transition-state theory on optB88-vdW//r²SCAN+rVV10 run on amorphous SiO₂ film surface with an areal OH density of 4.1/nm², reaction O-[C3H9Si]* + Ru(acac)2(CO)2 → O-Ru(acac)(CO)2* + [C3H9Si]acac (Ru(acac)2(CO)2 = bis(acetylacetonato)dicarbonylruthenium) at a full inhibitor layer of (dimethylamino)trimethylsilane (bound by SiMe3(NMe2) + H* → SiC3H9* + C2H7N; 2.8 per nm²), 10 Pa gas pressure, 1.45 nm² cell (remark: not checked against measurements; from a constrained structure, not a true saddle; one patch of a glass that a learned potential made; the slab has a lower form; with estimated vibrations) finished: log10 of the rate constant of the reaction from the adsorbed state in s⁻¹ (250 °C) = -27.0
LAK on r²SCAN geometries run on amorphous InGaZnO₄, Ga atom (bonded to 4 O; 2.85 Å from the defect) at an O vacancy holding one H (charge +1; as H on metal; the missing O was bonded to 1 In and 2 Zn; nearest metals Zn at 2.0 Å, In at 2.1 Å, Zn at 2.3 Å, Ga at 2.8 Å and Ga at 3.0 Å) (remark: such values missed their lab check; a learned potential made the glass) finished: quadrupole coupling C_Q of ⁷¹Ga = 16.5 MHz
RPBE//rev-vdW-DF2 run on RuOCp adsorbed on Ru(10-15) (remark: the same calculation in rev-vdW-DF2 missed its lab check) finished: formation energy (against Ru(s), CH4(g), H2O(g) and H2(g)) = 5.44 eV